Calculations on the (001) surface of SiSn (Pmma) (12.2 Å film, hydrogen-capped) with GGA-PBE yield an excess energy per unit surface area vs. the bulk and free H2 molecules of 0.836 J/m². With GGA-PBE, we obtain for Cd2Zn4S3TeSe2 (Cm, no. 8) a formation energy from the elements of -0.63 eV atom⁻¹. Calculations on a neutral native Cd interstitial (Cd_i) in Cd3S2Se (P3m1, no. 156) (36-atom supercell) with HSE (remark: doubtful: the step to a band edge, which was taken from another method's bands, may not hold here) yield a computed energy gap between occupied and unoccupied states of 0.459 eV. Calculations on the Pb3Sn2SSe4 (11-20) surface (R3m, no. 160) (film 4.2 angstroms in thickness) with HSE yield an E_vac − E_CBM of 3.15 eV. With DFT-LDA, we obtain for an isolated sheet of copper(II) selenide (CuSe) (P4/nmm, no. 129) (1 monolayer) an E_vac − E_F of 5.87 eV. Calculations on the WTiSi2 (1 0 0) surface (Imm2, no. 44) (film 7.7 angstroms in thickness) with MACE-MPA-0 (machine-learned potential) yield a surface energy per unit area of 2.13 J/m². Calculations on the monoclinic aluminum niobate (1 0 0) surface (film 17.5 angstroms in thickness) with GGA-PBE yield a nearest-neighbor distance averaged over all atoms of 1.871 angstrom, a distance between the top and bottom atomic planes of the slab of 16.10 angstrom and a shortest nearest-neighbor distance of 1.785 angstrom. With DFT-LDA, we obtain for the (1 1 0) facet of tiemannite (mercury selenide) (film 13.0 angstroms in thickness) (remark: doubtful: it includes the strain energy of another functional's geometry) a surface energy per unit area of 0.31 J/m². With r²SCAN, we obtain for Al3GaO6 (R3) (remark: doubtful: it includes the strain energy of another functional's geometry) a formation energy from the elements of -3.05 eV atom⁻¹. With GGA-PBEsol, we obtain for the Ge5Si2C (11-20) surface (P3m1, no. 156) (film 5.7 angstroms in thickness) a nearest-neighbor distance averaged over all atoms of 2.238 angstrom, a distance between the top and bottom atomic planes of the slab of 4.724 angstrom and a shortest nearest-neighbor distance of 1.600 angstrom. Calculations on an isolated sheet of GaAlO3 (R3m, no. 160) (1 monolayer) with GGA-PBEsol (remark: doubtful) yield an E_vac − E_CBM of 4.47 eV. When GaP (F-43m) is measured, the band gap is 2.25 eV (p-type). Calculations on zincblende gallium phosphide with MS2 yield a computed largest gap near E_F of 1.901 eV and a computed energy gap between occupied and unoccupied states of 1.901 eV. Calculations on FePd (R-3m) with MACE-MPA-0 (machine-learned potential) yield a second-order elastic constant C44 of 54.04 GPa. Calculations on Se replacing N (SeN) (site 2 of 4) in Ti4HfCN4 (R3m, no. 160) (doped with 25% selenium) with GGA-PBE yield a unit-cell parameter a of 3.162 angstrom, a cell length c of 40.39 angstrom, a mean distance between the dopant and its 6 nearest neighbours of 2.673 angstrom and a ΔV_atom/V_atom of 14.52 %. With GGA-PBEsol, we obtain for palladium (Pd) (Cmcm, no. 63) (remark: doubtful) a DOS near E_F (about ±0.4 eV) of 1.720 states/eV per atom. With GGA-PBE, we obtain for a (100) film of IrCo2Ni (about 10 Å thick ({100} on the underlying tetragonal axes), with Rh for the outermost Co) a nearest-neighbor distance averaged over all atoms of 2.500 angstrom, a z_max − z_min of the atomic positions of 8.935 angstrom and a shortest interatomic distance between a substituted site and the remainder of the film of 2.499 angstrom. With GGA-PBEsol, we obtain for Si substituting for Sb (next to 4 Cu and 8 Ni) in Ni3Cu3Sb2 (P-4m2) (12.5% Si) a unit-cell parameter a of 3.711 angstrom, a cell length c of 7.504 angstrom, a mean distance between the dopant and its 12 nearest neighbours of 2.539 angstrom and a ΔV_atom/V_atom of -1.917 %. With HSE06@PBE, we obtain for the CsLiTeO4 (1 0 0) surface (I-4, no. 82) (film 6.0 angstroms in thickness) a computed lowest direct bandgap of 4.925 eV. Calculations on ordered MoSe0.5Te1.5 (Pmm2, no. 25) with HSE06@PBE yield a computed bandgap energy of 1.05 eV. With vdW-DF-C09, we obtain for Sn2Ge3 (C2/m) a computed bandgap energy of 0.00 eV. With vdW-DF-C09, we obtain for C15 HfNi2 a DOS near E_F (about ±0.4 eV) of 0.741 states/eV per atom. With DFT-LDA, we obtain for germanium-I a DOS near E_F (about ±0.4 eV) of 0.038 states/eV per atom. With r²SCAN+D3(BJ), we obtain for a neutral Li vacancy (site 2 of 2) in LiCdGa2 (P2/m) (24-atom cell) (remark: doubtful: the k-mesh, or the interpolation on it, may be too coarse) a DOS near E_F (about ±0.4 eV) of 0.295 states/eV per atom. With GGA-PBE, we obtain for the tetragonal BaCu2S2 (1 0 0) surface (film 3.9 angstroms in thickness) (remark: doubtful: it includes the strain energy of another functional's geometry) a surface energy per unit area of 0.47 J/m². Calculations on the (100) surface of YSc4N5 (C2/m) (13.9 Å film) with GGA-PBEsol yield a surface energy per unit area of 3.07 J/m². Calculations on a neutral Co antisite on the Ta site (CoTa) in ordered Ta0.5Nb0.5Co2 (F-43m, no. 216) (24-atom supercell) with GGA-PBEsol (remark: doubtful) yield a total magnetic moment per cell of 5.75 Bohr magnetons. Calculations on TiVSi4 (P2/c, no. 13) with PET-OMat-S (machine-learned potential) yield a frequency of the lowest Γ-point optical mode (negative values denote imaginary frequencies) of 132.5 cm⁻¹. With GGA-PBE, we obtain for an isolated sheet of TiSSe a unit-cell parameter a of 3.472 angstrom and a z_max − z_min of the atomic positions of 2.967 angstrom. With r²SCAN, we obtain for a neutral Ti vacancy (next to 2 Ge and 8 Si) in Ti2GeSi3 (C2) (36-atom cell, from the pure elements) (remark: doubtful: it includes the strain energy of another functional's geometry) a defect formation enthalpy ΔH_f of 3.78 eV. Calculations on the η-AuSn4 (0 0 1) surface (Ccce, no. 68) (film 6.6 angstroms in thickness) with r²SCAN+rVV10 (remark: doubtful) yield a DOS near E_F (about ±0.2 eV) of 0.376 states/eV per atom. With DFT-LDA, we obtain for ScCu2InO4 (C2/m) a modulus of rigidity (Hill average) of 40.12 GPa, a polycrystalline Young's modulus (Hill) of 110.6 GPa, a polycrystalline Poisson's ratio ν (Hill average) of 0.379, a longitudinal wave velocity of the polycrystalline aggregate of 6.012 km s⁻¹ and a transverse elastic wave velocity in the polycrystal of 2.655 km s⁻¹. With SevenNet-0 (machine-learned potential), we obtain for the (100) surface of Ni2InSb (Pmn21) (7.7 Å film) a surface energy per unit area of 0.81 J/m².